{"compound": "rhombohedral perovskite lanthanum aluminum oxide", "method": "DFT (PBE)", "ε_s": 29, "lab value": "static permittivity 24 (single crystal, 300 K, at 10 GHz)"}
{"compound": "spinel CdIn2O4", "space_group": "Fd-3m", "system": "neutral Cd vacancy, 28-atom cell, from the pure elements", "method": "DFT (PBE)", "defect formation energy [eV]": 5.5}
{"compound": "NbRu3Al2", "space_group": "P-3m1", "method": "DFT (PBE)", "mean density of states in a window of roughly ±0.2 eV centred on E_F [states/eV per atom]": 0.456, "G_H [GPa]": 108.2, "E_VRH [GPa]": 279.0, "c11 [GPa]": 371.6, "c12 [GPa]": 142.4, "c13 [GPa]": 151.5}
{"compound": "PtPdGeSi", "space_group": "P21/m", "system": "Cu_{Pt}, 25% Cu substitution", "method": "r2SCAN+D3(BJ)-ATM", "mean density of states in a window of roughly ±0.4 eV centred on E_F [states/eV per atom]": 0.281}